Calculated properties

Compound; Symmetry; Case; Functional; Local magnetic moment on Y [μB]; V_rel [Å^3]; Nearest Y–Hf separation [Å]
Hf; No. 194; yttrium on a lattice site; r2SCAN; 0; 7.1; 3.18